Simulation summary

Calculations on Li2Cr(PO4)2 (space group Cc) with r2SCAN+U yield a magnetic moment at the Cr site of 1.76 Bohr magnetons.

Calculations on RbTl2PuF6 (space group P21/c) with r2SCAN+U yield a magnetic moment at the Pu site of 4.38 Bohr magnetons.

With r2SCAN, we obtain for VMoCr2 (space group P4/mmm) a magnetic moment at the V site of -1.21 Bohr magnetons, a magnetic moment at the Mo site of -0.62 Bohr magnetons and a magnetic moment at the Cr site of 1.34 Bohr magnetons.

With r2SCAN+rVV10, we obtain for NaCeSeS (space group R3m) a magnetic moment at the Ce site of 1.00 Bohr magnetons.

Calculations on Cr2AgAu9 (space group P4/mmm) with r2SCAN yield a magnetic moment at the Cr site of 3.89 Bohr magnetons.

Calculations on TiFe5Co6 (space group Cmmm) with r2SCAN yield a magnetic moment at the Ti site of -0.50 Bohr magnetons.

Calculations on Sr2CoMnO6 (space group I4/mmm) with r2SCAN+U yield a magnetic moment at the Co site of 2.74 Bohr magnetons and a magnetic moment at the Mn site of 2.75 Bohr magnetons.

With r2SCAN+rVV10, we obtain for MnSe2 (space group R-3m) a magnetic moment at the Mn site of 3.27 Bohr magnetons and a magnetic moment at the Se site of -0.16 Bohr magnetons. Measurements on MnSe2 (cubic, Pa-3) find an ordered moment of 5 μB (for Mn, 4.2 K).